Calculated properties

DFT-r2SCAN predicts that Mo2Pt (I41/amd) has a width of hyperbolic range of 0.00 eV and a mean interband ε2 from 800 to 2500 nm of 71.
DFT-r2SCAN predicts that tetragonal Rh$_{6}$MnW (P4/mmm) has a width of hyperbolic range of 0.00 eV and a mean interband ε2 from 800 to 2500 nm of 57.
DFT-r2SCAN gives rhombohedral In$_{2}$ZnAg$_{4}$Ca (R$\bar{3}$m) a width of hyperbolic range of 0.00 eV and a mean interband ε2 from 800 to 2500 nm of 33.
DFT-r2SCAN gives CaRhGe2 (Cmcm) a width of hyperbolic range of 0.00 eV and a mean interband ε2 from 800 to 2500 nm of 27.